ScAu (space group Pm-3m) by GGA-PBEsol => bulk modulus 118 GPa
rhombohedral PtCsF6 (space group R-3m) by r²SCAN => lattice constant a 7.964 Å, lattice constant c 7.900 Å, density 5.074 g/cm³, mean distance to the nearest neighbour 2.053 Å, shortest distance from Cs to its first shell of neighbours 3.060 Å, longest distance from Cs to its first shell of neighbours 3.221 Å
orthorhombic Au2TlNaI4 (space group I222) by GAM (remark: doubtful) => electron effective mass 0.89 m_e
monoclinic Mo3Cr4 (space group C2/m), +2.25% (001) biaxial strain by AM05 => theoretical band gap 0.00 eV
trigonal PbSi3CGe3 (space group P3m1) by LDA => density of states within about 0.2 eV of the Fermi level 0.126 states/eV per atom
triclinic Ru9O10 (space group P-1) by HSE06 (remark: doubtful: it includes the strain energy of another functional's geometry) => formation energy -0.27 eV/atom
ScNi5 (space group P6/mmm), +4.5% shear strain between [1-100] and [11-20] by r²SCAN+rVV10 => density of states within about 0.2 eV of the Fermi level 0.728 states/eV per atom, spin polarisation near the Fermi level -50.86 %, largest spin moment on one atom 0.475 μB
orthorhombic Cr2W3Ta3 (space group Immm), lattice fixed to that of Ta3W3Mo2 by GGA-PBEsol => theoretical band gap 0.00 eV
tetragonal Al2CdZr (space group P4/mmm) by LDA => volume 17.6 Å³/atom
monoclinic CoCs2SeSF (space group Cm) by HSE06 (remark: doubtful) => hole mass (harmonic mean over directions) 1.470 m_e
trigonal Cd6S4SeTe (space group P3m1) by PET-OMat-S (machine-learned potential) => shear modulus (Hill average) 15.58 GPa, Young's modulus (Hill average) 42.12 GPa, elastic constant C11 68.66 GPa, elastic constant C12 38.40 GPa, elastic constant C13 33.19 GPa, elastic constant C33 79.06 GPa
IrO2 (space group P42/mnm) by r²SCAN => density of states within about 0.2 eV of the Fermi level 0.473 states/eV per atom
cubic SnRuLa3 (space group Pm-3m) by SCAN => density of states within about 0.2 eV of the Fermi level 0.515 states/eV per atom
PuCl3, sheet by HSE06 (remark: doubtful) => theoretical band gap 2.83 eV
tetragonal ordered Cd0.8Zn0.2O (space group I4) by MACE-MPA-0 (machine-learned potential) => shear modulus (Hill average) 42.84 GPa, Young's modulus (Hill average) 114.9 GPa, elastic constant C11 190.3 GPa, elastic constant C12 102.2 GPa, elastic constant C13 95.43 GPa, elastic constant C33 138.8 GPa
hexagonal PtZr3Hf3Sb2 (space group P-62m), +2% (0001) biaxial strain by LDA => density of states within about 0.2 eV of the Fermi level 0.568 states/eV per atom
Cd2HgS3 (space group Cc) by r²SCAN => elastic Debye temperature 193.8 K
monoclinic CaSr5O6 (space group C2/m) by GGA-PBEsol => hole mass (harmonic mean over directions) 0.808 m_e
rhombohedral CoPb2TeO6 (space group R-3) by HSE06 => theoretical band gap 3.50 eV
Mg4PdAu2 (space group R-3m) by r²SCAN => lattice constant a 4.526 Å, lattice constant c 22.00 Å, density 7.627 g/cm³, mean distance to the nearest neighbour 2.750 Å
L12 Pt3Fe (space group Pm-3m), +0.8% (001) biaxial strain by SCAN+rVV10 (remark: not the ground state) => density of states within about 0.2 eV of the Fermi level 0.807 states/eV per atom, mean Fermi velocity 4.217 10⁵ m/s, spin polarisation near the Fermi level -19.65 %, largest spin moment on one atom 3.515 μB, energy relative to the unstrained cell 1.715 meV/atom, mean in-plane stress, positive in tension 2.702 GPa [expt.: unstrained Pt3Fe (Cu3Au type, Pm-3m): ordered moment = 3.3 μB (for Fe, atomically ordered, neutron diffraction)]
tetragonal TlCs2Cl5 (space group I4mm), -0.75% axial strain in the [110] direction by LAK => hole mass (harmonic mean over directions) 2.103 m_e, energy relative to the unstrained cell 0.108 meV/atom, uniaxial stress, positive in tension -0.086 GPa
rhombohedral Pd2Ir7La3 (space group R-3m) by SG4 => volume 18.0 Å³/atom
monoclinic C10H4N2S2 (space group P21/c) by rVV10 => electron effective mass 2.39 m_e